First-principles data

formula  case  theory  remark  Ru–Ru_ads bond length [Å]
bare RuAl(110)  surface Ru atom (bonded to H, 6 Al and 4 Ru, and to C and Ru of the adsorbate; 0.2 Å above the adsorbate-free surface's top heavy atom) beside intact adsorbed (2,4-dimethylpentadienyl)(ethylcyclopentadienyl)ruthenium, coverage 1.00 per nm²  r²SCAN+rVV10  partly dissociated, with a bond stretched by over 18%  2.75